Calculated properties

We ran LDA on WIrRh2 in Cmcm (remark: doubtful: it includes the strain energy of another functional's geometry) and found that its energy of mixing from WIr3 and WRh3 in the P63/mmc structure is -7.040 meV/atom.